When the (100) surface of SnSi2CGe2 (Imm2) (5.4 Å film) is calculated with MACE-MPA-0 (machine-learned potential), the surface energy is 0.6 J/m².

We ran DFT (PBE) on a (001) slab of α-cristobalite silicon(IV) oxide (8.8 Å film) and found that its surface energy is 1.9 J/m². In the lab, SiO2 (phase not stated) shows a mean surface energy of 0.287 J/m² (surface free energy in vacuo).

When the (11-20) surface of Ga4AlP5 (R3m) (7.6 Å film) is calculated with DFT-LDA, the surface energy is 1.0 J/m².

We ran LAK on a (11-20) slab of rhombohedral ordered Cd0.4Zn0.6S0.6Se0.4 (R3m) (3.9 Å film) (remark: doubtful: it includes the strain energy of another functional's geometry) and found that its surface energy is 0.4 J/m².

We ran DFT (PBE) on a (11-20) slab of rhombohedral GaAlAsBi (R3m) (4.3 Å film) and found that its surface energy is 0.3 J/m².

We ran MACE-MPA-0 (machine-learned potential) on a (100) slab of orthorhombic zinc silicon nitride (10.5 Å film) and found that its surface energy is 1.9 J/m².

When the (10-10) surface of wurtzite HgS (P63mc) (14.4 Å film) is calculated with PBEsol+D3(BJ) (remark: doubtful: it includes the strain energy of another functional's geometry), the surface energy is 0.4 J/m².

When a (001) slab of Th2S3-type dititanium trioxide (12.3 Å film) is calculated with DFT (PBE), the surface energy is 1.8 J/m².

When the (010) surface of VO2 (Pnma) (5.7 Å film) is calculated with PBE+U (remark: doubtful: it includes the strain energy of another functional's geometry), the surface energy is 0.4 J/m².

When a (100) slab of orthorhombic ordered PtGe0.5Si0.5 (Pmma) (7.3 Å film) is calculated with PET-OMat-S (machine-learned potential), the surface energy is 0.5 J/m².

We ran DFT (PBE) on a (11-20) slab of CuPt-type In0.5Ga0.5As (4.2 Å film) and found that its surface energy is 0.4 J/m².

We ran r2SCAN+rVV10 on a (11-20) slab of hexagonal TaPbSe2 (P-6m2) (5.1 Å film) (remark: doubtful: it includes the strain energy of another functional's geometry) and found that its surface energy is 1.0 J/m².

When the (0001) surface of hexagonal Gd2O3 (P-3m1) (5.8 Å film) is calculated with DFT (PBEsol), the surface energy is 0.9 J/m².

When a (010) slab of monoclinic In3PAsSb (Cm) (8.7 Å film) is calculated with PW91 (remark: doubtful: it includes the strain energy of another functional's geometry), the surface energy is 0.4 J/m².

When a (110) slab of zinc-blende aluminum monophosphide (3.9 Å film) is calculated with revPBE+D3(BJ) (remark: doubtful: it includes the strain energy of another functional's geometry), the surface energy is 1.1 J/m².

We ran MACE-MPA-0 (machine-learned potential) on a (11-20) slab of rhombohedral BeGeAs2 (R3m) (7.6 Å film) and found that its surface energy is 0.6 J/m².

When a (100) slab of monoclinic Nb2Mo3 (C2/m) (6.5 Å film) is calculated with r2SCAN+SOC (remark: doubtful: it includes the strain energy of another functional's geometry), the surface energy is 3.2 J/m².

When the (100) surface of W2MoSi6 (Fmmm) (4.6 Å film) is calculated with DFT (PBE), the surface energy is 2.2 J/m².

We ran WC on a (100) slab of tetragonal In2AlSb3 (I-4m2) (6.8 Å film) (remark: doubtful: it includes the strain energy of another functional's geometry) and found that its surface energy is 0.5 J/m².

When a (010) slab of FeB-type hafnium monosilicide (9.4 Å film) is calculated with rev-vdW-DF2 (remark: doubtful: it includes the strain energy of another functional's geometry), the surface energy is 2.1 J/m².

When the (100) surface of MoFeAl (I4mm) (7.1 Å film) is calculated with DFT (PBEsol) (remark: doubtful), the surface energy is 3.2 J/m².

When a (11-20) slab of CuPt-ordered InAs0.5Sb0.5 (4.5 Å film) is calculated with DFT (PBEsol), the surface energy is 0.4 J/m².

We ran DFT (PBEsol) on a (010) slab of orthorhombic Ta2O5 (ditantalum pentoxide) (Pmmn) (19.7 Å film) (remark: doubtful: it includes the strain energy of another functional's geometry) and found that its surface energy is 0.9 J/m².

We ran PET-OMAD-S (machine-learned potential) on the (100) surface of Na3PSe4 (P-421c) (14.7 Å film) and found that its surface energy is 0.3 J/m².